We ran transition-state theory on rev-vdW-DF2//r²SCAN+rVV10 on the etch step (*Ge)2(*GeH)Ge• + NF3(g) → (*Ge)2(*GeH)GeF + NF2(g) (the dangling bond taking F from NF3) on (2×1)-reconstructed Ge(100) surface with each dimer atom capped by a single H (lateral cell size: 1.28 nm²) (remark: r2SCAN+rVV10 missed its lab check on barriers; semilocal DFT tends to lower or remove radicals' barriers) and found that its log₁₀ of the barrier-crossing rate (s⁻¹ per free site) from the gas phase at 25 °C and 1 Torr is 3.9, its log₁₀ of the barrier-crossing rate (s⁻¹ per free site) from the gas phase at 250 °C and 1 Torr is 3.6 and its log₁₀ of the barrier-crossing rate (s⁻¹ per free site) from the gas phase at 600 °C and 1 Torr is 3.7.
We ran transition-state theory on HSE06-D3(BJ)//r²SCAN+rVV10 with a ωB97M-V cluster correction on the etch step (*O)SiF3 + ClF3(g) → *OClF2 + SiF4(g) (ClF3 breaking the last Si-O back bond; once the site has reacted with 2 HF) on amorphous SiO2 with 4.1 × 10¹⁴ F atoms/cm² (at the silicon atom originally bound to fluorine at 1.56, 1.57 and 1.57 Å and to oxygen at 1.60 Å, with the 1.60 Å bond being cleaved, 1.45 nm² slab model) (remark: r2SCAN+rVV10 missed its lab check on barriers; a lower path may exist; one patch of a glass that a learned potential made; one site of one small amorphous model; the surface is metastable, as it has a lower form) and found that its log₁₀ of the barrier-crossing rate (s⁻¹ per free site) from the gas phase at 25 °C and 1 Torr is -18.9, its log₁₀ of the barrier-crossing rate (s⁻¹ per free site) from the gas phase at 250 °C and 1 Torr is -11.0, its log₁₀ of the barrier-crossing rate (s⁻¹ per free site) from the gas phase at 600 °C and 1 Torr is -6.6, its log10 of the rate constant in s⁻¹ for reaction from the adsorbed state at 25 °C is -12.5, its log10 of the rate constant in s⁻¹ for reaction from the adsorbed state at 250 °C is -2.6 and its log10 of the rate constant in s⁻¹ for reaction from the adsorbed state at 600 °C is 2.6.
We ran transition-state theory on RPBE//r²SCAN+rVV10 on the etch step (*N)2Si(OH)2 + H2O(g) → (*N)Si(OH)3 + *NH (H2O breaking the Si-N back bond; once the site has reacted with 1 H2O; the site also has a dative bond to *NH2) on β-Si3N4(0001) with a mixed termination of 6.0 OH nm⁻² and 6.0 NH nm⁻² (lateral cell size: 1.50 nm²) (remark: r2SCAN+rVV10 missed its lab check on barriers; a higher saddle may lie on the way; includes the relief of any strain from the step before; the surface is metastable, as it has a lower form) and found that its log₁₀ of the barrier-crossing rate (s⁻¹ per free site) from the gas phase at 25 °C and 1 Torr is -15.6, its log₁₀ of the barrier-crossing rate (s⁻¹ per free site) from the gas phase at 250 °C and 1 Torr is -8.2, its log₁₀ of the barrier-crossing rate (s⁻¹ per free site) from the gas phase at 600 °C and 1 Torr is -4.2, its log10 of the rate constant in s⁻¹ for reaction from the adsorbed state at 25 °C is -11.7, its log10 of the rate constant in s⁻¹ for reaction from the adsorbed state at 250 °C is -1.4 and its log10 of the rate constant in s⁻¹ for reaction from the adsorbed state at 600 °C is 4.1.
When the etch step (*Si)2(*SiI)SiI + HCl(g) → (*Si)2SiICl + *SiHI (HCl breaking the Si-Si dimer bond) on (2×1)-reconstructed Si(100) surface with each dimer atom capped by a single I (lateral cell size: 1.18 nm²) is calculated with transition-state theory on rev-vdW-DF2//r²SCAN+rVV10 (remark: r2SCAN+rVV10 missed its lab check on barriers; includes the strain of a crowded layer), the log₁₀ of the barrier-crossing rate (s⁻¹ per free site) from the gas phase at 25 °C and 1 Torr is -32.6, the log₁₀ of the barrier-crossing rate (s⁻¹ per free site) from the gas phase at 250 °C and 1 Torr is -17.5, the log₁₀ of the barrier-crossing rate (s⁻¹ per free site) from the gas phase at 600 °C and 1 Torr is -9.4, the log10 of the rate constant in s⁻¹ for reaction from the adsorbed state at 25 °C is -26.9 and the log10 of the rate constant in s⁻¹ for reaction from the adsorbed state at 250 °C is -10.7.
When the etch step (*Si)GeCl3 + Cl(g) → *Si• + GeCl4(g) (Cl• breaking the last Ge-Si back bond, from the Ge side; once the site has reacted with 2 Cl2) on Si0.5Ge0.5(100)-(2×1) with its dimer atoms each bearing one Cl (initial bond lengths at one Ge site: Ge–Cl 2.17, 2.17, 2.17 Å, Ge–Si 2.52 Å, cell area 1.22 nm²) is calculated with transition-state theory on HSE06-D3(BJ)//r²SCAN+rVV10 with a ωB97M-V cluster correction (remark: r2SCAN+rVV10 missed its lab check on barriers; includes the strain of a crowded layer; one random arrangement of the alloy; semilocal DFT tends to lower or remove radicals' barriers; without the halogen atom's spin-orbit coupling), the log10 r (r in s⁻¹ per free site) from the gas phase at 1 Torr, 25 °C is -1.9, the log10 r (r in s⁻¹ per free site) from the gas phase at 1 Torr, 250 °C is 0.7 and the log10 r (r in s⁻¹ per free site) from the gas phase at 1 Torr, 600 °C is 2.1.